Calculated properties

When the P21/c monoclinic phase of HfO2 with In dopants at 12.5% of cation sites and charge-neutralizing O vacancies at 3.12% of sites (stress-free, one quasi-random Hf28In4O62 cell) is calculated with r2SCAN+rVV10, the tr(ε^S)/3 (static, relative) is 16.6, the smallest principal value of εr^S (static) is 14.3, the ε2^S (static, ε1^S ≤ ε2^S ≤ ε3^S, principal values) is 16.9 and the maximum principal static dielectric constant, strain-clamped is 18.7.
When a wurtzite Al0.67Sc0.33N(0001) capacitor with short-circuited Al(111) electrodes (8 cation planes thick, ordered alloy with zigzag chains of the rarer cation, fcc Al strained to fit the film, abrupt single-domain model, with 1/3 F added for each outermost cation at its top interface, polarized toward the top interface) is calculated with r2SCAN+rVV10 (remark: not checked against measurements; an electrode reconstructed; an electrode reconstructed in the reference capacitor; includes any change in the interface's reconstruction), the energy change from the stoichiometric interface (relative to F2 at 0 K, uncorrected) is -4.45 eV per F added.
When Ar diffusing interstitially in 4H-CSi (No. 186) (path: the lowest for long-range travel within one plane, charge 0) is calculated with r²SCAN (remark: not checked against measurements), the migration barrier is 2.26 eV, the pressure derivative of the migration barrier, dE_m/dP is 2.5 Å³, the slope of migration energy vs. tensile biaxial strain in the (001) plane is -99 meV/%, the minimum strain derivative of the migration barrier over orientations, uniaxial stress along [100] (tensile strain positive) is -50 meV/% and the highest change in migration barrier per unit tensile strain over all orientations, uniaxial stress along [100] is -20 meV/%.
We ran r2SCAN + spin-orbit coupling + Boltzmann transport with a constant relaxation time on Pd4S (P-421c) (r2SCAN structure) (remark: the same calculation in r2SCAN missed its lab check on Hall coefficients for a constant mean free path; the mean Hall coefficient's sign depends on the scattering that is assumed) and found that its ordinary RH at 295 K (H ∥ a, low-field limit, negative if electron-like) is 2.30 ×10⁻¹⁰ m³/C, its low-field ordinary RH (295 K, H ∥ c) is -5.94 ×10⁻¹⁰ m³/C and its direction-averaged initial slope dρ_H/dB of the ordinary Hall resistivity at 295 K (negative if electron-like) is -0.443 ×10⁻¹⁰ m³/C.
When the reaction In(CH3)3(g) + NH2* → NH(In(CH3)2)* + CH4(g) (exchange with a surface group; the two bonds swap partners) at a surface Ga atom on otherwise clean GaN(10-10) (a neighbouring N bears H, 1.32 nm² cell) is calculated with r2SCAN+rVV10 (remark: not checked against measurements; a lower path may exist; other bonds change too), the activation barrier relative to the start of the reaction pathway is 2.02 eV, the ETS relative to separated reactants is -0.03 eV and the Ea,rev (from adsorbed products) is 2.46 eV.
When a Zn atom (neighbours O at 1.86, 1.93 and 2.12 Å; nearest metal In at 2.89 Å; 1.92 Å from the defect) at an O vacancy (charge +1; the missing O was bonded to 2 In and 2 Zn; nearest metals Zn at 1.9 Å, In at 2.0 Å, In at 2.1 Å, Zn at 2.3 Å and Zn at 3.1 Å) in a-In-Zn-O (cation ratio In:Zn = 1:1) is calculated with HSE06 on r2SCAN geometries (remark: not checked against measurements; a learned potential made the glass; it may ionize in a larger cell; the isotropic part lacks core polarization; this form is never the stable one in HSE06), the a_iso(⁶⁷Zn) is 117 MHz, the principal ⁶⁷Zn hyperfine coupling constant of smallest magnitude is 108 MHz, the intermediate-magnitude ⁶⁷Zn A-tensor principal component is 112 MHz and the principal ⁶⁷Zn HFCC (largest in magnitude) is 131 MHz.
When PO adsorbed on the Al/Ni-terminated NiAl(110) surface is calculated with optB88-vdW//rev-vdW-DF2 (remark: the same calculation in rev-vdW-DF2 missed its lab check), the formation energy referenced to gas-phase H2O, PH3 and H2 is -1.07 eV.
When gaseous Ti(OiPr)3⁻ (singlet, anion of: triisopropoxotitanium) is calculated with B2GP-PLYP-D3(BJ)//ωB97X-D3(BJ), the ΔE_elec(triplet − singlet) is 0.28 eV.
When interstitial H in a-InGaZnO4 at a reduced density of 5.24 g/cm³ (charge -1, as a hydroxyl whose O is bonded to Ga at 1.85 Å, In at 2.18 Å, with the next O 1.68 Å from H) is calculated with r²SCAN (remark: a learned potential made the glass; this method's wavenumbers just missed their lab check), the harmonic O-H stretching frequency is 3166 cm^-1, the O-H bond length is 0.992 Å and the net atomic charge of H from Bader analysis is 0.64 e.
When monoclinic ZrO2 (P21/c) with 3.12% of its metal sites occupied by Ge and 1.56% of its O sites empty, the vacancies being uncompensated (stress-free, one quasi-random Zr31GeO63 cell) is calculated with GGA-PBEsol (remark: not checked against measurements), the shortest axis of the pseudocubic unit cell is 5.125 Å, the second-longest pseudocubic lattice parameter is 5.218 Å and the largest pseudocubic lattice parameter is 5.300 Å.
When gaseous ScCl2⁻ (singlet, anion of: scandium dichloride) is calculated with ωB97M-V//ωB97X-D3(BJ), the ΔE_elec(triplet − singlet) is 0.40 eV.
We ran scalar-relativistic MP2 on a single gas-phase pair of neutral Ni and Pb atoms (lowest electronic state found, classical scattering by the repulsive part of the potential, by centre-of-mass energy) (remark: not checked against measurements; less sure, as one determinant describes the pair poorly; far from CCSD(T), as second order isn't enough) and found that its MTCS at 100 eV is 4.71 Å² and its MTCS at 300 eV is 3.04 Å².
When interstitial H in amorphous In-Ga-Zn oxide (In:Ga:Zn = 4:2:3) (charge +1, as a hydroxyl whose O is bonded to Zn at 1.89 Å, Zn at 1.93 Å, with the next O 1.86 Å from H) is calculated with r²SCAN (remark: a learned potential made the glass; this method's wavenumbers just missed their lab check), the harmonic O-H stretching frequency is 3470 cm^-1, the O-H bond length is 0.977 Å and the net atomic charge of H from Bader analysis is 0.61 e.
We ran GGA-PBEsol on wurtzite-structure Zn0.67Mg0.33O with 12.5% cation-site occupancy by aluminum and 6.25% charge-compensating metal-site vacancies (stress-free, one quasi-random Zn23Mg16Al6O48 cell) (remark: not checked against measurements) and found that its ε11^S (static, ⊥ c) is 7.64 and its static relative permittivity εr along c at constant strain is 9.30.
We ran optB88-vdW//r2SCAN+rVV10 on the reaction Hf(NMe2)4 → Hf(NMe2)3* + NMe2* (Hf(NMe2)4 = tetrakis(dimethylamido)hafnium) at a full inhibitor layer of chlorotrimethylsilane (bound by SiMe3Cl → SiC3H8Cl* + ½ H2; 1.9 per nm²) on clean (0001) surface of ruthenium (1.57 nm² cell) (remark: not checked against measurements; an unconfirmed saddle; other bonds change too; the inhibitors move aside, over an unknown barrier) and found that its ETS relative to the separated reactants is -1.15 eV and its change in transition-state energy due to the inhibitor (inhibited − uninhibited, most favorable site on each) is 1.41 eV.
When adsorbed C2H5 on Cu(111) is calculated with rev-vdW-DF2 (remark: this method missed its lab check), the formation energy relative to CH4(g) and H2(g) is 1.63 eV.